r2SCAN+rVV10 on r2SCAN geometries predicts that cleavage through a sheet of interstitial F in the (100) plane of Mo (space group Im-3m) (2.52 F per nm² or 1 per 4 primitive cells of the plane, neutral cell, cut between atomic planes 1.58 Å apart) (remark: not checked against measurements; r2SCAN probably overstates the clean faces' magnetism) has a rigid ΔW_sep per F atom (doped minus pure crystal) of -5.56 eV, a rigid-block cohesive strength estimated at the separation of maximum traction in r2SCAN of 32.5 GPa and a relative change in cohesive strength vs. the pure crystal (estimated at the r2SCAN peak-stress separation) of -27.1 %.